According to r2SCAN with HSE06 band edges, a B atom occupying a Mg lattice site in magnesium monoxide (Δμ at the growth limit of lowest defect ΔHf) has a defect formation energy at mid-gap of 2.49 eV. At the r2SCAN with HSE06 band edges level, a H interstitial defect in barium diazide [P2₁/m] (Δμ at the growth limit of lowest defect ΔHf) shows a defect formation energy at mid-gap of 1.62 eV. According to r2SCAN with HSE06 band edges, a vacant Pd site in Li₂O₂Pd [Immm] (Δμ at the growth limit of lowest defect ΔHf) (remark: further charges may be stable) has a defect formation energy at mid-gap of 1.49 eV. At the r2SCAN+rVV10 with HSE06 band edges level, a Li atom occupying a Cd lattice site in CdGaSSb [R3m] (Δμ at the growth limit of lowest defect ΔHf) shows a defect formation energy at mid-gap of 0.31 eV. According to r2SCAN with HSE06 band edges, a La atom occupying a Ca lattice site in AlCaFO₄Si [C2/c] (Δμ at the growth limit of lowest defect ΔHf) (remark: further charges may be stable) has a defect formation energy at mid-gap of -0.08 eV. According to r2SCAN with HSE06 band edges, a vacant Sc site in scandium orthoniobate [Pnc2] (Δμ at the growth limit of lowest defect ΔHf) has a defect formation energy at mid-gap of 2.99 eV. At the r2SCAN+rVV10 with HSE06 band edges level, P on S's site in TiS3 [P21/m] (site 2e at 0.03 0.25 0.82, in the growth that favours it most) shows a defect formation energy at mid-gap of 2.05 eV. At the r2SCAN with HSE06 band edges level, interstitial H in GaAl2As3 [Cc] (in the growth that favours it most) shows a defect formation energy at mid-gap of 2.04 eV. At the r2SCAN with HSE06 band edges level, a F atom occupying an O lattice site in Bi₂La₄O₉ [P1] (1a site (0.17, 0.6, 0.58), most favorable growth conditions for the defect) shows a defect formation energy at mid-gap of -0.05 eV. At the r2SCAN+rVV10 with HSE06 band edges level, an In atom occupying a Cd lattice site in BeCd₃Se₄ [P4̄3m] (Δμ at the growth limit of lowest defect ΔHf) shows a defect formation energy at mid-gap of -0.24 eV. At the r2SCAN with HSE06 band edges level, a vacant As site in AsCd₂P₃Si₂ [C2] (Δμ at the growth limit of lowest defect ΔHf) shows a defect formation energy at mid-gap of 2.34 eV. At the r2SCAN with HSE06 band edges level, N on O's site in Ba2Hf3O8 [C2/m] (site 4i at 0.09 0 0.4, in the growth that favours it most) shows a defect formation energy at mid-gap of 1.33 eV. According to r2SCAN+rVV10 with HSE06 band edges, As on Al's site in chalcopyrite InAlAs2 [I-42d] (in the growth that favours it most) has a defect formation energy at mid-gap of 1.41 eV. At the r2SCAN with HSE06 band edges level, Mg on Y's site in KY3F10 [Fm-3m] (in the growth that favours it most) shows a defect formation energy at mid-gap of -0.46 eV. According to r2SCAN with HSE06 band edges, a N atom occupying a S lattice site in ordered Cd₀.₂₅Zn₀.₇₅S [P4̄3m] (Δμ at the growth limit of lowest defect ΔHf) (remark: further charges may be stable) has a defect formation energy at mid-gap of 2.22 eV. At the r2SCAN+rVV10 with HSE06 band edges level, a S atom occupying a P lattice site in BaMg₂P₂ [P3̄m1] (Δμ at the growth limit of lowest defect ΔHf) shows a defect formation energy at mid-gap of -0.20 eV.